DFT results

Formula	Case	Functional	Remark	Reaction energy for dissociation at 0 K [eV]
gas-phase dissociation TeMe(NHMe)⁻ → TeMe + NHMe⁻	-	ωB97M-V//ωB97X-D3(BJ)	not checked against measurements; the ion is at best metastable	1.49
the gas-phase dissociation GeMe3(CF3)⁺ → GeMe2(CF3)⁺ + CH3	-	ωB97M-V//ωB97X-D3(BJ)	not checked against measurements	1.25
gas-phase dissociation TeCl(OMe)⁺ → Te(OMe)⁺ + Cl	-	ωB97M-V//ωB97X-D3(BJ)	not checked against measurements	2.73
the gas-phase dissociation MoCl3(OEt)⁺ → MoCl3⁺ + OEt	-	ωB97M-V//ωB97X-D3(BJ)	not checked against measurements; a structure keeps a stray imaginary mode	4.22
gas-phase dissociation InH(NMe2)2⁻ → InH(NMe2) + NMe2⁻	-	ωB97M-V//ωB97X-D3(BJ)	not checked against measurements	2.61
the gas-phase dissociation Ta(GeH3)Cl4⁻ → Ta(GeH3)Cl3⁻ + Cl	-	ωB97M-V//ωB97X-D3(BJ)	not checked against measurements	4.20
gas-phase dissociation 4-MeOC6H4NH2⁻ (in loosely held pieces) → C6H6NO (SMILES Nc1ccc([O])cc1) + CH3⁻	parent molecule: 4-methoxyaniline	ωB97M-V//ωB97X-D3(BJ)	not checked against measurements; the ion is at best metastable	1.76
Cl⁻ formation from gas-phase TaHCl₄⁻ by neutral loss of TaHCl₃	-	ωB97M-V//ωB97X-D3(BJ)	not checked against measurements	2.59
reaction Ir(CO)(N₂)⁺(g) → Ir(N₂)(g) + CO⁺(g)	-	ωB97M-V//ωB97X-D3(BJ)	not checked against measurements	8.82
fragmentation pathway [MoBr₂]⁺ → MoBr + [Br]⁺ (gas phase)	-	ωB97M-V//ωB97X-D3(BJ)	not checked against measurements	6.39
the gas-phase dissociation ZrCpH⁻ → ZrCp + H⁻	-	ωB97M-V//ωB97X-D3(BJ)	not checked against measurements; a ground state's spin is unsure	2.94
the gas-phase dissociation nBuNH2⁺ → nPr⁺ (rearranged) + CH2NH2	parent molecule: butylamine	ωB97M-V//ωB97X-D3(BJ)	not checked against measurements	1.95
fragmentation pathway [AsOI]⁺ → AsO + [I]⁺ (gas phase)	-	ωB97M-V//ωB97X-D3(BJ)	not checked against measurements	2.95
FeO⁻ formation by gas-phase elimination of atomic O from FeO₂⁻	-	ωB97M-V//ωB97X-D3(BJ)	not checked against measurements; unsure, as CCSD(T) disagrees; may be wrong, to judge by measurements; a ground state's spin is unsure; spin-contaminated	4.83
gas-phase dissociation HfCp2H⁺ → HfCp2⁺ + H	-	ωB97M-V//ωB97X-D3(BJ)	not checked against measurements	3.03
the gas-phase dissociation TaCl3(OH)⁺ → TaCl2(OH) + Cl⁺	-	ωB97M-V//ωB97X-D3(BJ)	not checked against measurements; a ground state's spin is unsure; spin-contaminated	10.41